Simulation summary

compound  system  functional  remark  result
hydroxyl-covered monoclinic HfO2(-111) with OH densities of 2.3 nm⁻² (terminal) and 2.3 nm⁻² (bridging)  surface O atom (bonded to 3 Hf, and to Si of the adsorbate; 0.9 Å below the adsorbate-free surface's top heavy atom) beside intact adsorbed SiBr4, at a coverage of 0.76/nm²  r²SCAN ΔSCF on r²SCAN+rVV10 geometries  its lab check passed, but had no case like this; partly dissociated, with a bond stretched by over 18%; at best metastable, as a reacted form is lower  O 1s core ionization energy (relative to the vacuum level of the surface with no adsorbate, calibrated using one experimental peak) 536.00 eV; O 1s BE shift from the substrate signal 0.79 eV; initial-state term of ΔEB(O 1s) relative to the substrate line 0.56 eV; O 1s final-state shift vs. the substrate line 0.23 eV
bare monoclinic-phase ZrO2 (-111) substrate  surface O atom (bonded to H and 2 Zr; 0.1 Å above the adsorbate-free surface's top heavy atom) beside reacted CF3COOH (split into C2F3O2 (on Zr) and H (on O)), at a coverage of 0.75/nm²  PBEsol ΔSCF on r²SCAN+rVV10 geometries  its lab check passed, but had no case like this; other products may be lower  O 1s core ionization energy (relative to the vacuum level of the surface with no adsorbate, calibrated using one experimental peak) 536.83 eV; O 1s BE shift from the substrate signal 1.49 eV
hydroxylated (0001) surface of wurtzite ZnO with 5.6 bridging OH groups per nm²  surface O atom (bonded to H and 2 Zn; accepting an H bond from O; 0.2 Å above the adsorbate-free surface's top heavy atom) beside intact adsorbed H2O, at a coverage of 0.92/nm²  HSE06 ΔSCF on r²SCAN+rVV10 geometries  the slab has an unscreened polarization field; the slab's own field lowers the top's lines by roughly 0.2 eV against the substrate's; a bond of the surface opens  O 1s core ionization energy (relative to the vacuum level of the surface with no adsorbate, calibrated using one experimental peak) 534.37 eV; O 1s BE shift from the substrate signal 1.26 eV
amorphous Al2O3 surface at a coverage of 7.2 OH per nm²  O atom (in a molecule with no bond to the surface; bonded to C; one of 6 alike) of intact adsorbed W(CO)6, at a coverage of 0.90/nm²  PBEsol ΔSCF on r²SCAN+rVV10 geometries  its lab check passed, but had no case like this; one small patch, and a learned potential made the glass; the surface is metastable, as it has a lower form; a bond of the surface opens  O 1s core ionization energy (relative to the vacuum level of the surface with no adsorbate, calibrated using one experimental peak) 538.84 eV; O 1s BE shift from the substrate signal 2.80 eV
α-cristobalite SiO2(101) slab with single (Q3) silanols at a coverage of 4.9 nm⁻²  O atom (in CH3AlClO3; bonded to H and O; accepting an H bond from O, donating an H bond to O) of the adsorbed product of the step O-AlMeCl* + O3 → O-AlCl(CH2-OOOH)* (earlier: AlMe2Cl monomer binds at O-H and loses Me as CH4), at a coverage of 0.61/nm²  r²SCAN ΔSCF on r²SCAN+rVV10 geometries  its lab check passed, but had no case like this; the product may have lower forms; less sure, as electrons probably drifted into a level that the hole pulls down  O 1s core ionization energy (relative to the vacuum level of the surface with no adsorbate, calibrated using one experimental peak) 539.45 eV; O 1s BE shift from the substrate signal 1.48 eV; O 1s final-state shift vs. the substrate line -0.66 eV
amorphous Ta2O5 surface at a coverage of 4.7 OH per nm²  surface O atom (bonded to H and Ta, and to Ti of the adsorbate; donating an H bond to O; 1.1 Å below the adsorbate-free surface's top heavy atom) beside the adsorbed product of the step O-Ti(OiPr)3* + H2O → O-Ti(OH)(OiPr)2* + iPrOH (earlier: Ti(OiPr)4 binds at O-H and loses OiPr as iPrOH), at a coverage of 0.79/nm²  PBEsol ΔSCF on r²SCAN+rVV10 geometries  its lab check passed, but had no case like this; one small patch, and a learned potential made the glass; the surface is metastable, as it has a lower form; the product may have lower forms  O 1s core ionization energy (relative to the vacuum level of the surface with no adsorbate, calibrated using one experimental peak) 536.06 eV; O 1s BE shift from the substrate signal 0.72 eV
(0001) face of hexagonal-phase La2O3 after hydroxylation, with OH at an areal density of 10.0 nm⁻²  surface O atom (bonded to 5 La; 3.4 Å below the adsorbate-free surface's top heavy atom) beside the adsorbed product of the step O-H* + O-AlMe2* → (O)2AlMe* + CH4 (earlier: AlMe3 monomer binds at O-H and loses Me as CH4), at a coverage of 0.83/nm²  r²SCAN ΔSCF on r²SCAN+rVV10 geometries  its lab check passed, but had no case like this; one of several forms of this termination; the surface is metastable, as it has a lower form; the product may have lower forms; a little less sure, as it converged slowly  O 1s core ionization energy (relative to the vacuum level of the surface with no adsorbate, calibrated using one experimental peak) 531.63 eV